First-principles data

We ran r2SCAN+rVV10 on the etch step PF3(g) → F (on 1 In and 1 Zn) + PF2 (on 1 O) (PF3 breaking its P-F bond) on pristine amorphous InGaZnO4 (1.16 nm² cell) (remark: one patch of a glass that a learned potential made; charges from the smooth valence density) and found that its total Bader charge of the atoms that came from the gas (at the transition state) is -0.12 e and its total Bader charge of the atoms that came from the gas (with the products adsorbed) is -0.01 e.

We ran transition-state theory on r2SCAN+rVV10 on the etch step (*O)SiF3 + CH2F2(g) → *OCH2F + SiF4(g) (CH2F2 breaking the last Si-O back bond; once the site has reacted with 2 HF) on amorphous SiO2 with 4.1 OH per nm² (at the Si that starts bonded to F at 1.56, F at 1.57, F at 1.57 and O at 1.60 Å, whose 1.60 Å bond breaks, 1.45 nm² cell) (remark: this method missed its lab check on barriers; one patch of a glass that a learned potential made; one site of one small amorphous model; the surface is metastable, as it has a lower form) and found that its log10 of the rate of crossing the barrier in s⁻¹ (from the gas at 1 Torr, per free site, 25 °C) is -27.1, its log10 of the rate of crossing the barrier in s⁻¹ (from the gas at 1 Torr, per free site, 250 °C) is -15.0, its log10 of the rate of crossing the barrier in s⁻¹ (from the gas at 1 Torr, per free site, 600 °C) is -8.3, its log10 of the rate constant of crossing the barrier in s⁻¹ (from the adsorbed state, 25 °C) is -22.1, its log10 of the rate constant of crossing the barrier in s⁻¹ (from the adsorbed state, 250 °C) is -7.8 and its log10 of the rate constant of crossing the barrier in s⁻¹ (from the adsorbed state, 600 °C) is -0.1.